amorphous InZnO_x (In/Zn = 1/3), Zn atom (bonded to 3 O; to 4 O without the defect; 1.54 Å from the defect) at an O vacancy (charge 0; the missing O was bonded to 4 Zn; nearest metals Zn at 1.5 Å, Zn at 1.9 Å, Zn at 2.2 Å, Zn at 2.3 Å and Zn at 3.3 Å) / HSE06 on r2SCAN geometries (remark: such values missed their lab check; a learned potential made the glass; includes a lasting rearrangement of the glass) / C_Q (e²qQ/h) of ⁶⁷Zn 18.8 MHz
amorphous In-Ga-Zn oxide (In:Ga:Zn = 2:1:1), Zn atom (bonded to 4 O at 1.95 to 2.26 Å), defect-free, quenched sample 3 / HSE06 on r2SCAN geometries (remark: such values missed their lab check; a learned potential made the glass) / C_Q (e²qQ/h) of ⁶⁷Zn 23.0 MHz
bare molybdenum(110), reaction [C5H13O2Si]* + Mo(PhEt)2 → [C5H13O2Si]Mo(PhEt)* + PhEt (Mo(PhEt)2 = bis(ethylbenzene)molybdenum) at a full inhibitor layer of trimethoxy(propyl)silane (bound by Si(nPr)(OMe)3 → SiC5H13O2* + CH2O* + ½ H2; 2.0 per nm²), surface cell area 1.54 nm², p = 10 Pa / transition-state theory on r2SCAN+rVV10 (remark: not checked against measurements; from a constrained structure, not a true saddle; with estimated vibrations) / common logarithm of the net per-site reaction rate in s⁻¹ at 150 °C, competition from other reactions ignored -11.5 / common logarithm of the net per-site reaction rate in s⁻¹ at 250 °C, competition from other reactions ignored -9.7 / common logarithm of the net per-site reaction rate in s⁻¹ at 350 °C, competition from other reactions ignored -8.5
gas-phase reaction Si(CH3)3(N(CH3)2) + Si(O)(OSiH3)3 → Si(CH2)(CH3)2(N(CH3)2) + Si(OH)(OSiH3)3, second reactant: a molecular model of a non-bridging oxygen, which is an Si-O radical; surface modeled: silica / ωB97M-V//ωB97X-D3(BJ) (remark: not checked against measurements) / enthalpy of activation at 298 K (doublet pathway, from separated reactants) -27.9 kJ/mol
aluminum cluster containing 2 atoms, supported on copper(100), most stable configuration found, no reaction with the surface / RPBE (remark: the same calculation in r2SCAN+rVV10 missed its lab check) / energy gain per atom on clustering of isolated adatoms (positive if clustering is favorable) 0.07 eV / detachment energy of one atom to an isolated adatom 0.15 eV / excess energy per atom relative to the bulk metal 0.05 eV / Eb = (E_slab + n E_atom − E_cluster/slab)/n 3.11 eV
perovskite compound CaZrO₃, Pnma phase, (001) film biaxially strained by 0%, pseudocubic setting with a ≤ b / DFT-LDA (remark: not checked against measurements) / unit-cell dimension a 3.954 angstrom / lattice parameter b 3.954 angstrom / c lattice parameter 3.959 angstrom / cell volume per formula unit 61.86 Å3 / mean metal–anion–metal bridging angle between octahedra 144.0 degrees / maximum lattice angle deviation from 90° 2.1 degrees
clean Si(100)-p(2×2) with buckled dimers, one impact of a neutral 5 eV H atom, arriving at 90° to the surface plane, directed at a point 0.1 Å from the highest silicon atom, line of approach 0.10 Å from top Si and 1.82 Å from Si 1.4 Å down from the top, target at 0 K, depths beneath the host's outermost atom, negative toward the vacuum / r2SCAN molecular dynamics (remark: one trajectory, not a mean) / increase in potential energy at t = 0.3 fs -0.13 eV / increase in potential energy at t = 2.3 fs -0.57 eV / increase in potential energy at t = 4.1 fs -2.31 eV / increase in potential energy at t = 5.8 fs -1.43 eV / increase in potential energy at t = 6.9 fs 4.74 eV / increase in potential energy at t = 8.7 fs -2.73 eV
Zn/Ni(111) adlayer system with atomic Zn, simulation cell of 0.85 nm² in the surface plane / harmonic free energies on r2SCAN+rVV10//rev-vdW-DF2 (remark: not checked against measurements; rough, and ignores reactions; a lower bound, as no denser layer was counted) / equilibrium coverage (200 °C, under 10 Pa of Zn) 18.9 per nm² / equilibrium coverage (300 °C, under 10 Pa of Zn) 18.9 per nm² / equilibrium coverage (400 °C, under 10 Pa of Zn) 18.9 per nm²
H-covered Si(001)-2×1, with one P atom in the nearest like top site that isn't bonded to the site, reaction H* + H* → H2(g) (recombinative desorption) at neighbouring atoms of two dimers in one row (Si-H and Si-H), no H on P, 2.36 nm² cell / rev-vdW-DF2//r2SCAN+rVV10 (remark: not checked against measurements) / energy of reaction to the separated products 2.24 eV / ΔE_rxn (adsorbed products, before desorption) 2.16 eV / desorption energy of the gaseous product 0.08 eV
amorphous In-Ga-Zn oxide (In:Ga:Zn = 1:3:6), Zn atom (bonded to 4 O; 3.60 Å from the defect) at an O vacancy (charge 0; the missing O was bonded to 2 Ga and 2 Zn; nearest metals Ga at 1.4 Å, Ga at 1.6 Å, Zn at 2.1 Å, Zn at 2.5 Å and Zn at 3.3 Å) / LAK on r2SCAN geometries (remark: such values missed their lab check; a learned potential made the glass) / C_Q (e²qQ/h) of ⁶⁷Zn -14.1 MHz
amorphous InGaZnO4, H atom (neighbours In at 1.92 Å (which has 5 O), In at 2.25 Å (5 O); nearest O at 2.75 and 2.80 Å) at an O vacancy holding one H (charge -1; as H on metal; the missing O was bonded to 3 In and 1 Ga; nearest metals In at 2.1 Å, In at 2.3 Å, Ga at 2.4 Å, In at 2.6 Å and Ga at 3.7 Å) / HSE06 on r2SCAN geometries (remark: such values missed their lab check, which had only other elements; a learned potential made the glass; metals trap two of the electrons, and in HSE06 such forms are almost never as stable as charge +1) / ²H quadrupole coupling constant C_Q 0.029 MHz / EFG tensor asymmetry 0.57
Ge(100)-(2×1):Cl with one Cl per dimer atom, etch step (*Ge)2(*GeCl)GeCl + HF(g) → (*Ge)2GeClF + *GeHCl (HF breaking the Ge-Ge dimer bond), periodic slab with a lateral area of 1.28 nm² / transition-state theory on rev-vdW-DF2//r2SCAN+rVV10 (remark: r2SCAN+rVV10 missed its lab check on barriers) / log10 of the elementary-step rate per free surface site in s⁻¹ from the gas at p = 1 Torr and T = 25 °C -15.5 / log10 of the elementary-step rate per free surface site in s⁻¹ from the gas at p = 1 Torr and T = 250 °C -7.6 / log10 of the elementary-step rate per free surface site in s⁻¹ from the gas at p = 1 Torr and T = 600 °C -3.2 / base-10 logarithm of the first-order rate constant in s⁻¹ for reaction of the adsorbed reactant at 25 °C -8.8 / base-10 logarithm of the first-order rate constant in s⁻¹ for reaction of the adsorbed reactant at 250 °C 0.4
Ti(NH)Br₄ on N/Ti-terminated TiN(100) / optB88-vdW//rev-vdW-DF2 (remark: the same calculation in rev-vdW-DF2 missed its lab check) / formation energy referenced to solid Ti and gas-phase HBr, NH₃ and H₂ -8.95 eV
CHCO adsorbed on Rh(111) precovered with 6.0 CH3C per nm², 1.01 nm² cell / RPBE//rev-vdW-DF2 (remark: the same calculation in rev-vdW-DF2 missed its lab check on clean surfaces) / formation energy (gas-phase references: CH₄, H₂O, H₂) 3.64 eV / weakening of adsorption relative to the clean surface (positive if weaker) 0.39 eV
initially bare Ag(100), after adsorbing 9.0 Br per nm², 1.33 nm² cell / r2SCAN+rVV10 (remark: a rebuilt layer, which a real surface needn't reach) / mean Bader charge before modification of surface Ag bonded to 2 Br of the added atoms -0.02 e / post-modification mean Bader charge of surface Ag bound to 2 added Br 0.22 e / average backbond length to Ag before the modification for surface Ag bound to 2 of the added Br (intact backbonds only) 2.871 angstrom / average backbond length to Ag after the modification for surface Ag bound to 2 of the added Br (intact backbonds only) 2.890 angstrom
interstitial F at the coincidence interface of C54 TiSi2(001) with two sheets of graphene, one solute atom per 0.59 nm², matched at 1:4 surface cells, rotated by 0.1°, graphene strained by -2.8% and -3.4%, with a the shortest axis and c the longest / RPBE+D4 (remark: the same calculation in r2SCAN missed its lab check; an idealized interface, with no sites tried inside the graphene) / Rice-Wang change in work of separation per solute atom, solute on the TiSi₂ fracture surface (negative if embrittling) -1.06 eV
benzaldehyde adsorbed on diamond(100)-(2×1), with one H on each dimer atom, molecular adsorption, coverage 0.99 nm⁻² / r2SCAN+rVV10 / shortest nonbonded C···H distance between adsorbate C and surface H 2.50 angstrom
α-cristobalite SiO₂(101) slab with single (Q3) silanols at a coverage of 4.9 nm⁻², C atom (in C5H5Mg; bonded to H, 2 C and Mg; one of 5 alike) of the adsorbed product of the step O-H* + MgCp2 → O-Mg(C5H5)* + CpH, surface concentration Γ = 0.61 nm⁻² / r2SCAN ΔSCF on r2SCAN+rVV10 geometries (remark: its lab check passed, but had no case like this; the product may have lower forms) / C 1s BE (vs. E_vac of the adsorbate-free surface, one-point calibration to experiment) 289.58 eV
bare (010) surface of NiSi (space group Pnma, b < a and b < c), C atom (bonded to 2 H, N and C; one of 2 alike) of intact adsorbed HNEt2, surface concentration Γ = 0.89 nm⁻² / RPBE ΔSCF on r2SCAN+rVV10 geometries (remark: its lab check passed, but had no case like this; the thin slab distorts; the surface is metastable, as it has a lower form) / C 1s core-level binding energy (CLBE, Fermi-level reference, aligned to one measured peak) 286.28 eV
CuAu-I ordered InGaAs₂ in P-4m2, V_{In}-V_{As} pair, In and Ga in alternate (001) planes (the real alloy is mostly random), charge 0, atom: In with 3 As at 2.57 to 2.60 Å, 3.1 Å from the defect / r2SCAN ΔSCF (remark: such values missed their lab check, which had only other elements; one k-point can split like atoms by about 0.3 eV) / In 3d BE shift due to initial-state effects, relative to the perfect lattice 0.64 eV
beta-Ga2O3 in C2/m, B on Ga's site, tetrahedral Ga site, neutral, B relaxed off the site, 1e20 defects/cm³ / r2SCAN + T-matrix and Boltzmann transport (remark: this method missed its lab check; the longest shear waves are probably too slow) / mode-averaged phonon-defect scattering rate at 1 THz with only the interatomic force constants (IFCs) perturbed 0.31 ns⁻¹
the reaction Co(CH3NC(CH2)NCH3)(Me-amd)* → Co(Me-amd)* + CH3NC(CH2)NCH3* on Si-terminated CoSi2(111), Me-amd: N,N'-dimethylacetamidinate / optB88-vdW//rev-vdW-DF2 (remark: this method puts whole depositions too far uphill) / ΔEr (each adsorbed species calculated separately) -0.52 eV
pseudomorphic Ni/Al(110), 1 atomic layer / r2SCAN+rVV10 (remark: includes a change of the substrate itself; a form with a torn or sheared substrate is lower) / E_vac − EF 4.66 eV / shortest distance between the first layer and substrate Al atoms 2.26 angstrom / abs(μ_spin) per atom (Hirshfeld, top layer) 0.00 μB / top-layer εd relative to EF -1.60 eV
amorphous HfO₂ with 6.7 OH/nm², inhibitor layer of pyridine (bound by pyridine → pyridine*), lateral cell area: 1.19 nm² / ωB97M-V//r2SCAN+rVV10 (remark: r2SCAN+rVV10 missed its lab check on layers' densities and losses; one more molecule would fit; one patch of a glass that a learned potential made; this layer may not form) / saturation density of molecules, until sites are exhausted or further molecules bind over 0.5 eV more weakly than the first 0.8 molecules per nm²